rVV10 predicts that a 2D form of VPt3S2Se6 [Pm, monoclinic] (2-layer) has a mean distance to the nearest neighbour of 2.473 Å, a height between the outermost atoms of 8.857 Å and a mean spacing of the layers of 5.560 Å.

r2SCAN+D3(BJ) predicts that a 2D form of Bi2O2BrI [P4mm, tetragonal] (layer count 1) has a hole mass (harmonic mean over directions) of 0.458 m_e.

r²SCAN predicts that a neutral missing La atom (VLa) (8-fold site) in La3Sn4Bi [I4/mcm, tetragonal] (32-atom cell, μi = μi(pure element)) has a defect formation energy of 2.57 eV.

PBEsol predicts that BeTlCl3 [C2/m] has an elastic Debye temperature of 135.7 K.

r²SCAN predicts that a neutral Zn vacancy in Hf4AuZnC2 [P-6m2] (32-atom cell) has a density of states within about 0.4 eV of the Fermi level of 0.555 states/eV per atom.

HSE06 predicts that a neutral missing Co atom (VCo) (site 2 of 4) in Zr3Co8Ni [Cm, monoclinic] (36 atoms per supercell) has a density of states within about 0.4 eV of the Fermi level of 0.441 states/eV per atom, a spin polarisation near the Fermi level of 9.34 %, a net spin moment of the cell of 37.99 μB and a largest spin moment on one atom of 2.073 μB.

SCAN gives a neutral H interstitial in Al3P2As [P3m1] (24-atom cell) a calculated widest gap near the Fermi level of 1.119 eV and a calculated gap between filled and empty levels of 0.000 eV.

PBEsol predicts that a neutral missing In atom (VIn) in Au5InGe [P4/mmm, tetragonal] (28 atoms per supercell) has a density of states within about 0.4 eV of the Fermi level of 0.355 states/eV per atom.

PBEsol predicts that substitutional Zn on the Al site (ZnAl) in ScIn2AlN4 [P3m1, trigonal] (1 out of 4) (remark: doubtful: the moment doesn't fit the electron count, so bands are partly filled on this k-mesh) has a net spin moment of the cell of 0.749 μB and a largest spin moment on one atom of 0.101 μB.

PET-OMat-S (machine-learned potential) predicts that substitutional Zr on the Sc site (ZrSc) in CaMgScIn [F-43m, cubic] (1 out of 8) has a substitution energy of 0.71 eV.

r2SCAN-L predicts that Au12Ge [Im-3, cubic] has a density of states within about 0.4 eV of the Fermi level of 0.333 states/eV per atom.

SCAN+rVV10 gives substitutional Y on the La site (YLa) in LaPt2Ag3 [P6/mmm, hexagonal] (1 out of 6) a density of states within about 0.4 eV of the Fermi level of 0.324 states/eV per atom.